{"formula": "RuWCN", "sg": "P-6m2", "case": "pressure: 12 GPa", "xc": "PBE", "density of states within about 0.2 eV of the Fermi level [states/eV per atom]": 0.626}
{"formula": "TiVMn", "sg": "Imma", "case": "at the lattice parameters of ZrVMn", "xc": "r2SCAN", "density of states within about 0.2 eV of the Fermi level [states/eV per atom]": 0.595}
{"formula": "D022 TaAl3", "sg": "I4/mmm", "xc": "PBEsol", "density of states within about 0.2 eV of the Fermi level [states/eV per atom]": 0.157, "mean Fermi velocity [10⁵ m/s]": 3.499}
{"formula": "hexagonal Ni3N", "xc": "PBEsol", "density of states within about 0.2 eV of the Fermi level [states/eV per atom]": 0.567}
{"formula": "TiNbSi2", "sg": "Cmmm", "case": "(001) biaxial strain, ε = +1.2%", "xc": "PBEsol", "density of states within about 0.2 eV of the Fermi level [states/eV per atom]": 0.521, "energy relative to the unstrained cell [meV/atom]": 2.281, "mean in-plane stress, positive in tension [GPa]": 2.353}
{"formula": "AuCuNiSn", "sg": "F-43m", "xc": "TPSS", "density of states within about 0.2 eV of the Fermi level [states/eV per atom]": 0.451, "mean Fermi velocity [10⁵ m/s]": 7.318}
{"formula": "TiPt2Al3", "sg": "P-3m1", "xc": "PBE", "density of states within about 0.2 eV of the Fermi level [states/eV per atom]": 0.753}
{"formula": "MoReTe4", "sg": "P-6m2", "xc": "WC", "density of states within about 0.2 eV of the Fermi level [states/eV per atom]": 0.611, "spin polarisation near the Fermi level [%]": 13.52, "largest spin moment on one atom [μB]": 0.291}